Relaxed structures from a DFT study of W substituting for Al at the Σ7 (321)[-111] symmetric tilt grain boundary in CsCl-type NiAl

They can include metastable forms and reference structures, such as a clean host or a free molecule. Learned potentials proposed many of the starting structures, and made any amorphous part.

A slab (Al101Ni102W), relaxed in r2SCAN with the first 30 atoms held:
204
Lattice="8.267 -6.1864 0 6.6136 6.1864 0 0 0 38.38" pbc="T T F"
Al 2.469 1.008 17.353
Al 7.429 1.008 17.353
Al 12.389 1.008 17.353
Ni 3.372 -1.266 17.664
Ni 8.333 -1.266 17.664
Ni 13.293 -1.266 17.664
Al 5.861 -1.213 17.665
Al 10.822 -1.213 17.665
Al 7.515 4.973 17.665
Ni 8.164 -5.253 17.869
Ni 4.858 0.933 17.869
Ni 9.818 0.933 17.869
Al 9.157 -3.253 18.703
Ni 6.627 -3.219 18.742
Al 5.85 2.933 18.703
Al 10.81 2.933 18.703
Ni 3.32 2.967 18.742
Ni 8.281 2.967 18.742
Ni 4.914 -1.077 19.807
Ni 9.875 -1.077 19.807
Al 2.439 -1.022 19.806
Al 7.399 -1.022 19.806
Al 12.36 -1.022 19.806
Ni 6.568 5.109 19.807
Al 7.417 -4.951 20.29
Al 4.11 1.235 20.29
Al 9.071 1.235 20.29
Ni 1.628 1.28 20.394
Ni 6.588 1.28 20.394
Ni 11.548 1.28 20.394
Al 2.544 0.944 6.486
Al 7.505 0.944 6.486
Al 12.465 0.944 6.486
Ni 8.286 -5.303 6.644
Ni 4.979 0.884 6.645
Ni 9.939 0.884 6.645
Al 5.886 -1.257 7.113
Al 10.847 -1.257 7.113
Al 7.54 4.93 7.113
Ni 3.401 -1.179 7.31
Ni 8.361 -1.179 7.31
Ni 13.322 -1.179 7.31
Al 9.187 -3.422 7.819
Al 5.881 2.765 7.819
Al 10.841 2.765 7.819
Ni 6.738 -3.413 7.935
Ni 3.431 2.774 7.935
Ni 8.391 2.774 7.936
Al 4.207 0.541 8.79
Al 9.167 0.541 8.79
Al 14.127 0.541 8.789
Ni 1.718 0.553 8.774
Ni 6.678 0.554 8.774
Ni 11.639 0.553 8.774
Al 2.57 -1.677 9.486
Ni 5.058 -1.708 9.462
Al 7.53 -1.677 9.486
Ni 10.018 -1.708 9.462
Al 12.49 -1.677 9.486
Ni 6.711 4.479 9.462
Al 5.894 -3.88 10.233
Al 2.587 2.307 10.233
Al 7.548 2.307 10.234
Ni 8.389 -3.879 10.256
Ni 5.082 2.308 10.257
Ni 10.043 2.308 10.256
Al 0.906 0.08 11.03
Ni 3.383 0.081 11.03
Al 5.866 0.08 11.03
Ni 8.344 0.081 11.03
Al 10.826 0.08 11.03
Ni 13.304 0.081 11.03
Al 4.227 -2.114 11.797
Ni 6.703 -2.129 11.771
Al 9.187 -2.114 11.797
Ni 11.664 -2.129 11.771
Al 5.88 4.073 11.798
Ni 8.357 4.058 11.771
Ni 9.998 -4.316 12.543
Ni 6.691 1.871 12.543
Ni 11.651 1.871 12.543
Al 7.526 -4.33 12.552
Al 4.219 1.857 12.553
Al 9.179 1.857 12.552
Al 2.591 -0.36 13.289
Al 7.551 -0.36 13.289
Al 12.511 -0.36 13.289
Ni 5.078 -0.336 13.334
Ni 10.039 -0.336 13.334
Ni 6.732 5.85 13.335
Al 5.884 -2.557 14.078
Ni 8.364 -2.601 14.126
Al 10.844 -2.558 14.077
Ni 5.057 3.585 14.127
Al 7.537 3.629 14.077
Ni 10.017 3.585 14.126
Ni 6.634 -4.759 14.833
Ni 3.327 1.427 14.835
Ni 8.287 1.427 14.833
Al 9.156 -4.795 14.895
Al 5.849 1.391 14.896
Al 10.809 1.391 14.896
Ni 1.854 -0.791 15.539
Ni 6.814 -0.791 15.539
Ni 11.774 -0.791 15.539
Al 4.276 -0.73 15.574
Al 9.237 -0.729 15.574
Al 5.93 5.458 15.575
Ni 5.026 -3.039 16.346
Ni 9.986 -3.038 16.345
Ni 6.68 3.148 16.345
Al 7.508 -3.149 16.428
Al 4.201 3.037 16.428
Al 9.161 3.038 16.427
Al 4.008 -2.752 21.327
Ni 6.446 -2.78 21.263
Al 8.969 -2.751 21.329
Ni 11.406 -2.781 21.262
Al 5.661 3.435 21.326
Ni 8.098 3.406 21.264
Al 0.784 -0.501 21.992
Ni 3.278 -0.48 21.969
Al 5.745 -0.505 21.993
Ni 8.242 -0.481 21.97
Al 10.704 -0.503 21.992
Ni 13.2 -0.478 21.965
Ni 8.152 -4.514 22.73
Ni 4.844 1.669 22.723
Ni 9.803 1.67 22.729
Al 2.379 1.667 22.752
Al 7.34 1.664 22.753
Al 12.3 1.667 22.751
Ni 4.89 -2.29 23.546
Al 7.354 -2.291 23.518
Al 12.313 -2.291 23.513
Ni 6.544 3.896 23.543
Al 9.007 3.896 23.516
Ni 9.85 -2.288 23.552
Ni 1.592 -0.091 24.288
Al 4.061 -0.082 24.292
Ni 6.551 -0.095 24.288
Al 9.022 -0.083 24.3
Ni 11.512 -0.093 24.281
Al 13.982 -0.082 24.289
Al 9.002 -4.069 25.041
Ni 3.216 2.121 25.05
Al 5.693 2.112 25.031
Al 10.65 2.11 25.035
Ni 6.521 -4.068 25.051
Ni 8.172 2.121 25.056
Ni 3.234 -1.852 25.81
Al 5.713 -1.85 25.832
Ni 8.192 -1.853 25.825
Al 10.677 -1.845 25.846
Ni 4.894 4.328 25.801
Al 7.367 4.337 25.832
Ni 8.179 -5.83 26.592
Al 12.311 0.348 26.587
Al 2.394 0.356 26.589
Ni 4.87 0.356 26.598
Al 7.357 0.355 26.591
Ni 9.825 0.358 26.612
Ni 4.841 -3.622 27.31
Al 7.339 -3.624 27.335
Ni 9.81 -3.621 27.335
Al 4.029 2.565 27.334
Ni 6.502 2.559 27.312
Al 8.99 2.561 27.342
Al 4.058 -1.406 28.132
Ni 6.553 -1.403 28.139
Al 5.716 4.781 28.129
Ni 8.204 4.781 28.136
Al 9.022 -1.406 28.155
Ni 11.533 -1.399 28.198
Al 9 -5.392 28.885
Ni 3.228 0.772 28.898
Al 5.696 0.795 28.884
Ni 8.179 0.774 28.911
Al 10.65 0.802 28.895
Ni 13.146 0.776 28.888
Al 5.666 -3.178 29.569
Ni 8.129 -3.177 29.602
Al 10.625 -3.178 29.604
Ni 4.836 3.017 29.583
Al 7.324 3.009 29.574
Ni 9.801 3.036 29.599
Ni 4.899 -0.949 30.439
Ni 6.531 5.236 30.445
Al 2.394 -0.943 30.545
Ni 9.853 -0.937 30.502
W 12.311 -0.956 30.585
Al 7.342 -0.948 30.563
Ni 1.568 1.289 31.06
Ni 6.522 1.312 31.064
Ni 11.482 1.286 31.079
Al 7.35 -4.985 31.282
Al 4.045 1.211 31.267
Al 9.007 1.224 31.271
Ni 6.433 -2.832 31.724
Ni 8.09 3.358 31.723
Ni 11.386 -2.818 31.779
Al 8.961 -2.781 31.9
Al 3.992 -2.744 31.889
Al 5.637 3.425 31.938

A slab (Al101Ni102W), relaxed in r2SCAN with the first 30 atoms held:
204
Lattice="8.267 -6.1864 0 6.6136 6.1864 0 0 0 38.38" pbc="T T F"
Al 2.469 1.008 17.353
Al 7.429 1.008 17.353
Al 12.389 1.008 17.353
Ni 3.372 -1.266 17.664
Ni 8.333 -1.266 17.664
Ni 13.293 -1.266 17.664
Al 5.861 -1.213 17.665
Al 10.822 -1.213 17.665
Al 7.515 4.973 17.665
Ni 8.164 -5.253 17.869
Ni 4.858 0.933 17.869
Ni 9.818 0.933 17.869
Al 9.157 -3.253 18.703
Ni 6.627 -3.219 18.742
Al 5.85 2.933 18.703
Al 10.81 2.933 18.703
Ni 3.32 2.967 18.742
Ni 8.281 2.967 18.742
Ni 4.914 -1.077 19.807
Ni 9.875 -1.077 19.807
Al 2.439 -1.022 19.806
Al 7.399 -1.022 19.806
Al 12.36 -1.022 19.806
Ni 6.568 5.109 19.807
Al 7.417 -4.951 20.29
Al 4.11 1.235 20.29
Al 9.071 1.235 20.29
Ni 1.628 1.28 20.394
Ni 6.588 1.28 20.394
Ni 11.548 1.28 20.394
Al 2.547 0.943 6.489
Al 7.507 0.943 6.489
Al 12.467 0.943 6.489
Ni 8.288 -5.304 6.647
Ni 4.981 0.883 6.647
Ni 9.942 0.883 6.647
Al 5.889 -1.258 7.115
Al 10.849 -1.258 7.115
Al 7.542 4.929 7.115
Ni 3.404 -1.179 7.313
Ni 8.364 -1.179 7.312
Ni 13.324 -1.179 7.312
Al 9.19 -3.422 7.821
Al 5.883 2.764 7.821
Al 10.843 2.764 7.821
Ni 6.74 -3.413 7.938
Ni 3.434 2.773 7.938
Ni 8.394 2.773 7.938
Al 4.209 0.54 8.792
Al 9.169 0.54 8.792
Al 14.129 0.54 8.792
Ni 1.72 0.553 8.776
Ni 6.681 0.553 8.776
Ni 11.641 0.553 8.776
Al 2.572 -1.677 9.489
Ni 5.06 -1.708 9.464
Al 7.532 -1.677 9.489
Ni 10.02 -1.708 9.464
Al 12.492 -1.677 9.489
Ni 6.713 4.478 9.464
Al 5.896 -3.88 10.235
Al 2.589 2.306 10.235
Al 7.549 2.306 10.236
Ni 8.391 -3.879 10.258
Ni 5.084 2.307 10.258
Ni 10.044 2.307 10.258
Al 0.908 0.08 11.032
Ni 3.385 0.081 11.032
Al 5.868 0.08 11.031
Ni 8.345 0.081 11.032
Al 10.828 0.08 11.031
Ni 13.306 0.081 11.032
Al 4.229 -2.115 11.799
Ni 6.705 -2.129 11.773
Al 9.189 -2.115 11.799
Ni 11.665 -2.129 11.773
Al 5.882 4.072 11.799
Ni 8.359 4.057 11.773
Ni 9.999 -4.316 12.545
Ni 6.693 1.87 12.545
Ni 11.653 1.87 12.545
Al 7.527 -4.33 12.554
Al 4.22 1.856 12.554
Al 9.181 1.856 12.554
Al 2.592 -0.36 13.291
Al 7.552 -0.36 13.291
Al 12.512 -0.36 13.29
Ni 5.08 -0.337 13.336
Ni 10.04 -0.337 13.336
Ni 6.733 5.85 13.336
Al 5.885 -2.558 14.079
Ni 8.365 -2.602 14.128
Al 10.845 -2.558 14.078
Ni 5.058 3.584 14.127
Al 7.538 3.629 14.079
Ni 10.018 3.584 14.127
Ni 6.634 -4.76 14.835
Ni 3.327 1.426 14.835
Ni 8.287 1.426 14.835
Al 9.156 -4.796 14.897
Al 5.85 1.39 14.897
Al 10.81 1.391 14.897
Ni 1.854 -0.791 15.54
Ni 6.814 -0.791 15.54
Ni 11.775 -0.791 15.539
Al 4.277 -0.73 15.575
Al 9.237 -0.73 15.575
Al 5.93 5.457 15.575
Ni 5.026 -3.038 16.346
Ni 9.987 -3.038 16.346
Ni 6.68 3.148 16.346
Al 7.508 -3.149 16.428
Al 4.201 3.037 16.428
Al 9.162 3.037 16.428
Al 4.008 -2.751 21.327
Ni 6.446 -2.781 21.258
Al 8.969 -2.751 21.326
Ni 11.406 -2.779 21.262
Al 5.662 3.437 21.327
Ni 8.101 3.407 21.26
Al 0.786 -0.503 21.993
Ni 3.281 -0.478 21.968
Al 5.745 -0.503 21.991
Ni 8.239 -0.477 21.969
Al 10.705 -0.501 21.993
Ni 13.202 -0.478 21.966
Ni 8.155 -4.517 22.727
Ni 4.847 1.672 22.722
Ni 9.806 1.673 22.73
Al 12.303 1.669 22.75
Al 2.381 1.668 22.752
Al 7.342 1.67 22.75
Ni 4.892 -2.287 23.541
Al 7.354 -2.292 23.512
Ni 9.85 -2.288 23.545
Al 12.315 -2.287 23.515
Ni 6.547 3.9 23.545
Al 9.009 3.901 23.518
Ni 1.59 -0.086 24.293
Al 4.062 -0.081 24.291
Ni 6.555 -0.092 24.28
Al 9.024 -0.079 24.292
Ni 11.511 -0.083 24.286
Al 13.983 -0.081 24.294
Ni 6.525 -4.068 25.05
Al 9.003 -4.071 25.038
Al 5.697 2.116 25.03
Al 10.656 2.122 25.035
Ni 3.221 2.123 25.05
Ni 8.179 2.123 25.053
Ni 8.197 -1.855 25.806
Ni 3.234 -1.844 25.82
Al 5.716 -1.847 25.825
Al 10.675 -1.843 25.83
Ni 4.889 4.335 25.81
Al 7.369 4.343 25.839
Ni 8.176 -5.827 26.608
Al 2.399 0.365 26.596
Ni 4.879 0.358 26.589
Al 7.362 0.352 26.583
Ni 9.834 0.371 26.597
Al 12.319 0.357 26.589
Ni 4.85 -3.615 27.321
Al 7.341 -3.624 27.336
Ni 9.807 -3.607 27.325
Al 4.032 2.564 27.335
Ni 6.508 2.55 27.311
Al 8.992 2.572 27.337
Al 4.062 -1.396 28.148
Ni 6.548 -1.414 28.123
Al 9.017 -1.395 28.129
Ni 11.51 -1.403 28.131
Al 5.716 4.775 28.137
Ni 8.217 4.798 28.153
Al 9.009 -5.379 28.892
Al 5.714 0.785 28.865
Ni 8.196 0.786 28.895
Al 10.665 0.802 28.873
Ni 13.155 0.767 28.905
Ni 3.248 0.796 28.952
Al 5.677 -3.178 29.574
Ni 8.147 -3.156 29.592
Al 10.628 -3.154 29.596
Ni 4.827 2.967 29.613
Al 7.325 3.026 29.574
Ni 9.799 3.019 29.598
Ni 9.87 -0.927 30.426
Ni 6.559 5.242 30.44
Ni 4.93 -0.926 30.493
Al 7.37 -0.942 30.541
Al 12.323 -0.95 30.543
Al 2.4 -0.944 30.606
Ni 1.586 1.314 31.081
Ni 6.526 1.287 31.053
Ni 11.495 1.296 31.054
Al 9.034 1.211 31.247
W 4.072 1.26 31.242
Al 7.362 -4.97 31.263
Ni 6.458 -2.827 31.72
Ni 8.105 3.333 31.727
Ni 11.396 -2.808 31.792
Al 4.026 -2.767 31.889
Al 8.967 -2.76 31.895
Al 5.66 3.42 31.938
